formula & symmetry & method & remark & highest phonon wavenumber at q = 0 (without LO–TO splitting) [1/cm] \\
\hline
TiAu$_{2}$Al & P4/mmm, No. 123 & HSE06 hybrid DFT & without LO-TO splitting & 263 \\
C4H12F2CuN20 & P4nc & rVV10 & without LO-TO splitting & 3413 \\